In experiments on unstrained BeS (F-43m), the band gap is 5.5 eV. Within PBE+D3(BJ), B3 BeS (-2% uniaxial strain along [001]) is found to have a calculated energy gap of 3.81 eV. Within DFT-PBEsol, tantalum titanium carbide (TaTi4C5) (R-3m) (-0.75% biaxial strain in the (0001) plane) is found to have a lattice parameter along the a axis of 3.043 Å, a unit cell dimension c of 37.53 Å, a density of 7.158 g/cm^3, an average distance from each atom to its closest neighbor of 2.149 Å, a minimum distance from C to its nearest neighbors of 2.136 Å and a longest C–neighbour distance in the first coordination sphere of 2.183 Å. MoSeTe (P-3m1) (+1.5% biaxial strain in the (0001) plane) was studied in DFT (LDA), where its calculated Eg (direct) equals 1.075 eV. Within SevenNet-l3i5 (machine-learned potential), alpha-TeO2 is found to have a total energy with respect to the P41212 structure of 0.26 meV/atom. MgCdTe2 (P3m1) (+1.5% biaxial strain in the (0001) plane, other dimensions held) was studied in DFT-PBEsol (remark: doubtful), where its total (electronic + ionic) dielectric constant equals 9.8. In4As3Sb (Cm) (-1.6% uniaxial strain along [100]) was studied in DFT-PBEsol, where its atomic volume equals 29.6 Å³ per atom. A 2D sheet of tantalum platinum sulfide (TaPtS4) (+3% biaxial strain in its plane) was studied in RPBE+SOC, where its workfunction equals 5.24 eV. Cs2Pb2ClBr5 (Fmm2) (-2.4% biaxial strain in the (010) plane) was studied in DFT-r2SCAN, where its atomic volume equals 38.0 Å³ per atom. Within MACE-MPA-0 (machine-learned potential), a 2D sheet of HfSnS2Se2 is found to have a heat of formation of -0.87 eV atom⁻¹. Within DFT-PBEsol, TiTaRuCo intermetallic (P4mm) (remark: doubtful: it includes the strain energy of another functional's geometry) is found to have a heat of formation of -0.38 eV atom⁻¹. α-Sn2P2O7 (P2_1/c) (+1.5% biaxial strain in the (001) plane) was studied in PET-OMat-S (machine-learned potential), where its elastic strain energy equals 1.281 meV/atom and its direction-averaged in-plane stress σip (positive for tension) equals 0.778 GPa. AlB7P8 (Imm2) was studied in r²SCAN+rVV10, where its calculated energy gap equals 0.66 eV. tantalum niobium nitride (TaNb6N7) (R-3) (at 6 GPa) was studied in DFT-PBEsol, where its density of states within about 0.4 eV of the Fermi energy equals 0.412 states/eV per atom. potassium chromium hydride (KCrH3) (Pm-3m) was studied in DFT-r2SCAN, where its softest optical mode frequency at q = 0 (negative if unstable) equals 181.4 cm^-1. Within DFT-PBE, MAX-phase Mo2GaC (+1.5% biaxial strain in the (0001) plane, other dimensions held) is found to have a density of states within about 0.2 eV of the Fermi energy of 0.581 states/eV per atom. Within DFT (LDA), C2Si3 (C2/m) is found to have a density of states within about 0.2 eV of the Fermi energy of 0.123 states/eV per atom.